| Crystal | Symmetry | System | Functional | Frequency of the lowest Γ-point optical mode (negative values denote imaginary frequencies) [1/cm] |
|---|---|---|---|---|
| BaHfSb₂ | R3̄m | - | PET-OMat-S (machine-learned potential) | 73.44 |
| Pd₃AgCu₂ | P3̄m1 | +1.2% shear strain between [11-20] and [0001] | PET-OMat-S (machine-learned potential) | 46.22 |